According to TM, MoW [Amm2, orthorhombic] has a density of states within about 0.4 eV of the Fermi energy of 0.572 states/eV per atom.
At the r²SCAN level, neutral V_Ga in AlGaRh2Mn2Ti2 [P-4m2, tetragonal] (32-atom cell) (remark: doubtful: the cells may be in different spin or electronic states, so their differences needn't come from the stated change) shows a density of states within about 0.4 eV of the Fermi energy of 0.390 states/eV per atom, a spin polarization around the Fermi energy of 42.92 %, a net spin magnetic moment per cell of 13 μ_B and a largest on-site spin moment of 3.741 μ_B.
At the GGA-PBEsol level, Ta2Zr3HfN6 [Cm, monoclinic] shows a density of states within about 0.4 eV of the Fermi energy of 0.336 states/eV per atom.
According to HSE12, Sc_La in Pt3RhLa2Si4 [C222, orthorhombic] (1 in 6) has a density of states within about 0.4 eV of the Fermi energy of 0.346 states/eV per atom.
According to HSE, a 2D form of SnWS2Se2 has a density of states within about 0.4 eV of the Fermi energy of 0.233 states/eV per atom.
According to HSE, Pt3Sc2Mg2 [R-3m, rhombohedral] has a density of states within about 0.4 eV of the Fermi energy of 0.416 states/eV per atom.
At the MS-B86bl level, a neutral Fe vacancy in La2Fe2GeSi [P4mm] (24-atom cell) shows a density of states within about 0.4 eV of the Fermi energy of 0.827 states/eV per atom.
According to r²SCAN, a neutral Hf vacancy (site 2 of 5) in MgHf12Al3 [P4/mmm] (32-atom cell) has a density of states within about 0.4 eV of the Fermi energy of 0.767 states/eV per atom.
At the vdW-DF3-opt1 level, Sn4PdPtCa2 [Amm2, orthorhombic] shows a density of states within about 0.4 eV of the Fermi energy of 0.357 states/eV per atom.
According to GGA-PBEsol, Li_Cu in CuPdPtCo [P4mm, tetragonal] (1 in 8) has a density of states within about 0.4 eV of the Fermi energy of 0.870 states/eV per atom, a spin polarization around the Fermi energy of -48.07 %, a net spin magnetic moment per cell of 20.15 μ_B and a largest on-site spin moment of 2.010 μ_B.
According to GGA-PBEsol, Mo_Nb (next to 1 C and 4 N) in NbAlCN [P3m1, trigonal] (1 in 12) has a density of states within about 0.4 eV of the Fermi energy of 0.180 states/eV per atom.
At the r²SCAN level, a neutral Si-on-Co antisite in Co3Al3Si [R-3m] (28-atom cell) shows a density of states within about 0.4 eV of the Fermi energy of 0.408 states/eV per atom, a spin polarization around the Fermi energy of 3.26 %, a net spin magnetic moment per cell of 4.33 μ_B and a largest on-site spin moment of 0.571 μ_B.
According to DFT-LDA, N_O (site 3 of 3) in Ag9Ge2O8I [C2/m, monoclinic] (1 in 16) has a density of states within about 0.4 eV of the Fermi energy of 0.312 states/eV per atom.
According to r²SCAN, Ir_Pt in Ni3Pt2Fe2 [I4/mmm, tetragonal] (1 in 10) has a density of states within about 0.4 eV of the Fermi energy of 0.956 states/eV per atom, a spin polarization around the Fermi energy of -62.11 %, a net spin magnetic moment per cell of 45.5 μ_B and a largest on-site spin moment of 3.176 μ_B.
According to r²SCAN, Li_Au in Au2Mg2Ba [I4/mmm, tetragonal] (1 in 10) has a density of states within about 0.4 eV of the Fermi energy of 0.494 states/eV per atom.
At the r²SCAN level, neutral V_O in NiFeSr2O6 [Fm-3m, cubic] (40-atom cell) (remark: doubtful) shows a density of states within about 0.4 eV of the Fermi energy of 0.284 states/eV per atom, a spin polarization around the Fermi energy of -8.05 % and a net spin magnetic moment per cell of 18.09 μ_B.
At the BEEF-vdW level, W3Ta5 [P4/mmm, tetragonal] shows a density of states within about 0.4 eV of the Fermi energy of 0.948 states/eV per atom.
According to r²SCAN+SOC, Ga2CuTe4 [P-42m, tetragonal] has a density of states within about 0.4 eV of the Fermi energy of 0.415 states/eV per atom.
According to HSE, neutral Pd_Ag in Ag2Pd5Zr [I4/mmm, tetragonal] (32-atom cell) has a density of states within about 0.4 eV of the Fermi energy of 0.239 states/eV per atom.
According to GGA-PBEsol, Pt3Li4Si [R32, rhombohedral] has a density of states within about 0.4 eV of the Fermi energy of 0.258 states/eV per atom.
According to HSE, Cu7Au5 [C2/m, monoclinic] has a density of states within about 0.4 eV of the Fermi energy of 0.211 states/eV per atom.